First-principles data

## monoclinic C1 Cl3 F3 Si1 [C2/m, no. 12]
r²SCAN+rVV10 results
electron density of states mass: 3.5 m_e
effective density of conduction states at 300 K: 1.7e+20 per cm³
distance to the next conduction band: 0.23 eV
hole mass: 4.7 m_e
hole density of states mass: 9.6 m_e
effective density of valence states at 300 K: 7.5e+20 per cm³